DFT results

## ScHf5N4 (space group C2/m)
DFT (r2SCAN) results
remark: metallic, and in good metals electrons carry most of the heat
B/G: 1.71
longitudinal sound velocity v_L: 5.50 km/s
shear wave velocity: 3.16 km/s
average sound speed v_avg: 3.51 km/s
θ_Debye: 435 K
minimum lattice thermal conductivity: 1.1 W/m·K

## LaMg2N2 (space group P-3m1)
DFT (r2SCAN) results
Im ε_inter at ħω = 0.5 eV: 0.00
Im ε_inter at ħω = 0.75 eV: 0.00
Im ε_inter at ħω = 1 eV: 0.04
Im ε_inter at ħω = 1.25 eV: 1.3
Im ε_inter at ħω = 1.5 eV: 1.8
Im ε_inter at ħω = 2 eV: 1.0

## Hf3TaRh2 (space group P4/mmm)
DFT (r2SCAN) results
hafnium 5d density of states at the Fermi energy per eV per hafnium atom: 0.46
tantalum 5d density of states at the Fermi energy per eV per tantalum atom: 0.75
rhodium 4d density of states at the Fermi energy per eV per rhodium atom: 0.36

## Sr3Mg2Al7 (space group R-3m)
DFT (r2SCAN) results
CIELAB lightness: 84
CIELAB red-green coordinate a*: -2
b*: 0.00
C* value in CIELAB color space: 2

## Ag2CoCr2S6 (space group C2/m)
DFT (r2SCAN) results
G-modulus: 18.4 GPa
Young's modulus (Y): 50.3 GPa
Poisson's ratio: 0.36
density ρ: 4.44 g/cc
bulk modulus B: 55.1 GPa
A^U: 15

## Sc2Ni (space group P-62m)
DFT (r2SCAN) results
Sc 3d orbital occupancy per atom: 1.9
mean energy of the filled scandium 3d states measured from the Fermi level: -1.43 eV
Ni 3d orbital occupancy per atom: 8.9
mean energy of the filled nickel 3d states measured from the Fermi level: -2.05 eV

## Zr3Ga2 (space group P4/mbm)
DFT (r2SCAN) results
remark: metallic, and in good metals electrons carry most of the heat
B/G: 1.63
longitudinal sound velocity v_L: 5.55 km/s
shear wave velocity: 3.22 km/s
average sound speed v_avg: 3.58 km/s
θ_Debye: 392 K
minimum lattice thermal conductivity: 0.91 W/m·K

## Cr2RhC (space group R3m)
DFT (r2SCAN) results
Cr 3d orbital occupancy per atom: 5.0
mean energy of the filled chromium 3d states measured from the Fermi level: -2.78 eV
Rh 4d orbital occupancy per atom: 8.2
mean energy of the filled rhodium 4d states measured from the Fermi level: -3.03 eV
C 2p orbital occupancy per atom: 3.2
mean energy of the filled carbon 2p states measured from the Fermi level: -5.06 eV

## Sc4AuC3 (space group P63/mmc)
DFT (r2SCAN) results
scandium 3d density of states at the Fermi energy per eV per scandium atom: 0.20
gold 5d density of states at the Fermi energy per eV per gold atom: 0.011
carbon 2p density of states at the Fermi energy per eV per carbon atom: 0.51

## TaNbO5 (space group P21/c)
DFT (r2SCAN) results
electron effective mass m_n* (density of states): 1.5 m0
effective density of states in the conduction band at 300 K: 4.5e+19 per cm³
ΔE to next CB: 0.00 eV
hole effective mass m_p*: 4.1 m0
hole DOS effective mass: 6.9 m0
effective density of states at the valence band edge at 300 K: 4.5e+20 per cm³

## Pd12Sn3Te (space group P4/mmm)
DFT (r2SCAN) results
Im ε_inter at ħω = 0.5 eV: 36
Im ε_inter at ħω = 0.75 eV: 36
Im ε_inter at ħω = 1 eV: 52
Im ε_inter at ħω = 1.25 eV: 50
Im ε_inter at ħω = 1.5 eV: 42
Im ε_inter at ħω = 2 eV: 33

## MnMo2S4 (space group C2/m)
r2SCAN shifted to the HSE06 gap results
b-axis refractive index at 589 nm: 3.13
n(589 nm) at 5° from the a axis: 3.64
RI at 589 nm (close to the ab-plane normal): 4.44

## Ca2ZrSe4 (space group Pbam)
hybrid DFT (HSE06) results
calculated energy gap: 1.56 eV

## Sc2MgPt3 (space group P4/mmm)
DFT (r2SCAN) results
bulk modulus: 140 GPa

## Ba2FeScO5 (space group P21/m)
r2SCAN+U results
mean Bader charge on barium atoms: 1.55 e
mean Bader charge on iron atoms: 1.70 e
mean Bader charge on scandium atoms: 2.08 e
mean Bader charge on oxygen atoms: -1.38 e

## KNa2P3O6N3H3·2H2O (space group P-1)
DFT (r2SCAN) results
hole mass along an axis tilted 5° from [110]: 33 m0